Formula  Space group  Theory  Theoretical band gap [eV]
CaYCo2Ge2  P-3m1, no. 164  LDA  0.00